{"compound": "SrPd3CuB", "space_group": "P6/mmm", "system": "neutral Pd vacancy, 36-atom host supercell", "method": "HSE12s", "electronic DOS in a window of about ±0.4 eV centered on the Fermi energy [states/eV per atom]": 0.267}
{"compound": "AgSeO3", "space_group": "P21/m", "method": "rVV10", "average volume per atom [Å³ per atom]": 15}
{"compound": "Ta2SnO6", "space_group": "C2/m", "system": "(110) face, slab thickness = 7.1 Å", "method": "DFT-r2SCAN", "remark": "doubtful: the cells may differ in a second way, such as a distortion that only some of them made, so their differences needn't come from the stated change", "calculated band gap [eV]": 3.1}
{"compound": "CoCuAl", "space_group": "P21/m", "system": "neutral Co vacancy, 24-atom host supercell", "method": "DFT-PBEsol", "electronic DOS in a window of about ±0.4 eV centered on the Fermi energy [states/eV per atom]": 0.735, "spin polarization P close to the Fermi level [%]": -45.53, "total magnetic moment per cell [Bohr magnetons]": 8.289, "largest local magnetic moment (spin contribution) [Bohr magnetons]": 1.330}
{"compound": "scandium monotelluride", "space_group": "P63/mmc", "system": "In dopant on a Sc site, 1/16 substitution", "method": "OFR2", "electronic DOS in a window of about ±0.4 eV centered on the Fermi energy [states/eV per atom]": 0.651}
{"compound": "VPd2NiGe2", "space_group": "P21/m", "method": "r2SCAN+rVV10", "remark": "doubtful: it includes the strain energy of another functional's geometry", "formation enthalpy [eV atom⁻¹]": -0.3}
{"compound": "Fe2Al3", "space_group": "I4/mmm", "system": "(001) face, slab thickness = 14.2 Å", "method": "DFT-PBEsol", "electronic DOS in a window of about ±0.2 eV centered on the Fermi energy [states/eV per atom]": 0.820, "largest local magnetic moment (spin contribution) [Bohr magnetons]": 0.000}
{"compound": "Ti2TaFe", "space_group": "P4/mmm", "system": "(110) face, slab thickness = 12.6 Å", "method": "DFT-PBEsol", "electronic DOS in a window of about ±0.2 eV centered on the Fermi energy [states/eV per atom]": 0.835}
{"compound": "CrSCl", "space_group": "P3m1", "method": "DFT-HSE06", "net magnetization [μB/atom]": 1.0}
{"compound": "Ca2PtO4", "space_group": "Pbam", "system": "(100) face, slab thickness = 8.6 Å", "method": "DFT-r2SCAN", "ionisation energy [eV]": 4.3}
{"compound": "Cs5CuSb2", "space_group": "R-3m", "method": "DFT-r2SCAN", "remark": "doubtful", "conduction-band effective mass [m_e]": 0.23}
{"compound": "NiGaO3", "space_group": "R-3", "system": "(100) face, slab thickness = 8.2 Å", "method": "DFT-PBEsol", "E_surf [J m-2]": 1.6}
{"compound": "Ba2CuO3", "space_group": "Immm", "method": "HISS", "remark": "doubtful: a missing or small moment may come from starting with too little spin, or none", "electronic DOS in a window of about ±0.4 eV centered on the Fermi energy [states/eV per atom]": 0.092}
{"compound": "PtSi2", "space_group": "Pnnm", "system": "Sn substituting for Pt, 1 in 8", "method": "PET-OMAD-S (machine-learned potential)", "ΔE_sub [eV]": 2.7}
{"compound": "Mo2CoB2", "system": "(100) film, about 11 Å thick", "method": "DFT-r2SCAN", "electronic DOS in a window of about ±0.2 eV centered on the Fermi energy [states/eV per atom]": 0.670}
{"compound": "In2Al2AsSb3", "space_group": "P1", "system": "neutral As self-interstitial, 32-atom host supercell", "method": "RS-DDH", "calculated largest E_g near the Fermi energy [eV]": 0.581, "calculated electronic gap between occupied and empty levels [eV]": 0.581, "total magnetic moment per cell [Bohr magnetons]": 1, "largest local magnetic moment (spin contribution) [Bohr magnetons]": 0.212}
{"compound": "TiSnPt2S8", "space_group": "P2/m", "system": "Rh substituting for Pt (site 1 of 2), 1 in 4", "method": "DFT (LDA)", "calculated electronic gap between occupied and empty levels [eV]": 0.000}
{"compound": "Y2GeAs", "space_group": "Cmcm", "system": "(001) face, slab thickness = 4.0 Å", "method": "DFT-PBEsol", "E_surf [J m-2]": 1.2}
{"compound": "Ta4V4GaGe3", "space_group": "P2/m", "method": "PET-OMat-S (machine-learned potential)", "shear modulus (VRH average) [GPa]": 82.74, "E_Hill [GPa]": 215.9, "maximum zone-centre phonon frequency ω_max of the modelled cell [1/cm]": 403.2, "ΔH_mix relative to TaVGa (Imma) and TaVGe (Imma) [meV per atom]": -5.248, "Poisson's ratio ν_H in the Hill approximation": 0.304, "longitudinal sound velocity v_l (polycrystalline) [km s⁻¹]": 5.182}
{"compound": "Mg3Cd2Zn3O8", "space_group": "Pm", "system": "neutral O vacancy (site 5 of 8), 32-atom cell", "method": "HISS", "calculated largest E_g near the Fermi energy [eV]": 3.036, "calculated electronic gap between occupied and empty levels [eV]": 3.036}
{"compound": "V4AuSiC2", "space_group": "P-6m2", "system": "(11-20) face, slab thickness = 5.8 Å", "method": "r2SCAN+SOC", "remark": "doubtful: it includes the strain energy of another functional's geometry", "E_surf [J m-2]": 2.7}
{"compound": "SrCu4Sn2", "space_group": "I4/mcm", "system": "(101) face, slab thickness = 5.6 Å", "method": "DFT-PBEsol", "electronic DOS in a window of about ±0.2 eV centered on the Fermi energy [states/eV per atom]": 0.560}
{"compound": "Sc3As2Se", "space_group": "C2/m", "method": "DFT-r2SCAN", "electronic DOS in a window of about ±0.4 eV centered on the Fermi energy [states/eV per atom]": 0.314}
{"compound": "Pd3In2As", "space_group": "Cmc21", "system": "(100) face, slab thickness = 17.4 Å", "method": "DFT-HSE06", "remark": "doubtful: the cells may differ in a second way, such as a distortion that only some of them made, so their differences needn't come from the stated change", "WF [eV]": 4.1}
{"compound": "LaAgCuGe2", "space_group": "I-4m2", "system": "neutral antisite Ag on the Cu sublattice, 25-atom host supercell", "method": "DFT-r2SCAN", "electronic DOS in a window of about ±0.4 eV centered on the Fermi energy [states/eV per atom]": 0.261}
{"compound": "Y5NiPb3", "space_group": "P63/mcm", "method": "TASK", "electronic DOS in a window of about ±0.4 eV centered on the Fermi energy [states/eV per atom]": 0.559}
{"compound": "V3Ni2", "space_group": "Fmmm", "method": "DFT-PBEsol", "average volume per atom [Å³ per atom]": 12}
{"compound": "Ba2Ca3Ag2", "space_group": "C2/m", "method": "optB86b-vdW", "remark": "doubtful: it includes the strain energy of another functional's geometry", "formation enthalpy [eV atom⁻¹]": -0.2}
{"compound": "Ca3PdAl3Ge2", "space_group": "P-62m", "method": "DFT-r2SCAN", "length of lattice vector a [angstrom]": 6.964, "c-axis length [angstrom]": 4.370, "ρ_calc [g/cc]": 4.097, "average nearest-neighbor distance [angstrom]": 2.803, "shortest interatomic distance d_min [angstrom]": 2.718}
{"compound": "weberite-type MgAg2GaF7", "system": "Cl dopant on a F site (next to 1 Ga), 1/28 substitution", "method": "r2SCAN-L", "remark": "doubtful: it includes the strain energy of another functional's geometry", "ΔE_sub [eV]": 1.7}
{"compound": "chrome carbide", "space_group": "Cmcm", "system": "Mn dopant on a Cr site (site 1 of 2), 1/18 substitution", "method": "DFT-HSE06", "electronic DOS in a window of about ±0.4 eV centered on the Fermi energy [states/eV per atom]": 0.498}
{"compound": "YScAu2Ge2", "space_group": "P3m1", "system": "(11-20) face, slab thickness = 4.4 Å", "method": "r2SCAN+D3(BJ)+SOC", "electronic DOS in a window of about ±0.2 eV centered on the Fermi energy [states/eV per atom]": 0.285}